Simulation summary

Crystal & Case & Method & Remark & Apparent activation barrier, referenced to the gas-phase reactant [eV] \\
\hline
adsorbed HCOOH → adsorbed CHOH + adsorbed O on Ru(10-15) bearing 2.4 Me-amd ligands per nm² & 1.69 nm² cell, Me-amd: N,N'-dimethylacetamidinate & rev-vdW-DF2 & this method missed its lab check on clean surfaces' barriers; any barrier to entering the layer is left out & -0.19 \\